Computed values

the reaction AlO* → Al* + O* on Mo(111) by optB88-vdW//rev-vdW-DF2 (remark: this method puts whole depositions too far uphill) -> ΔE<sub>rxn</sub> (species adsorbed separately) 0.08 eV
reaction Ru(cymene)(tmm)* → Ru(cyclo[C(CH(CH3)2)CHCHC(CH2)CHCH])(tmm)* + H* on Ru(0001), cymene: p-cymene, tmm: trimethylenemethane by rev-vdW-DF2 (remark: this method puts whole depositions too far uphill) -> ΔE<sub>rxn</sub> (species adsorbed separately) -3.26 eV
the reaction Ti(CH3)2* → Ti(CH2)(CH3)* + H* on Si-terminated C49-TiSi2(021) (axes a < c < b) by rev-vdW-DF2 (remark: this method puts whole depositions too far uphill; a bond is so stretched that an adsorbate may be little more than its pieces) -> ΔE<sub>rxn</sub> (species adsorbed separately) -0.24 eV
a-SiO<sub>2</sub> slab with 4.1 surface OH per nm², reaction O-[C3H9Si]* + HfCp2Me2 → O-Hf(C5H5)2Me* + [C3H9Si]Me (HfCp2Me2 = bis(cyclopentadienyl)dimethylhafnium) at a full inhibitor layer of (dimethylamino)trimethylsilane (bound by SiMe3(NMe2) + H* → SiC3H9* + C2H7N; 2.8 per nm²), less one molecule per cell,, 1.45 nm² cell by ωB97M-V//r2SCAN+rVV10 (remark: not checked against measurements; one patch of a glass that a learned potential made; the separated products may be too high; the slab has a lower form) -> overall reaction energy, separated reactants to separated products -0.79 eV